According to mBEEF, Cs2CaCdBr6 (space group Fm-3m, No. 225) has a volume of 37.0 Å^3/atom. At the r2SCAN meta-GGA level, PtCu5 (space group P4/mmm) shows a bulk resistivity at room temperature of 3.4 micro-ohm cm.